Calculated properties

compound; system; method; remark; isotropic hyperfine parameter a for ¹⁷O [MHz]; anisotropic ¹⁷O hyperfine coupling constant b (A∥ = a + 2b) [MHz]
ferroelectric orthorhombic hafnium(IV) oxide; complex of a F-for-O substitution and a C-for-O substitution, charge +2, spin 1/2, on the O site with 3 Hf at a mean 2.10 Å and the O site with 3 Hf at a mean 2.10 Å, about C1 symmetry, nucleus: O with 4 Hf at 2.12 to 2.23 Å, 4.61 Å from the atom with the most spin; r2SCAN on HSE06 geometries; "the electron may be partly the host's own; in a test radical the isotropic part was over 25% off the all-electron value"; -7.95; -1.60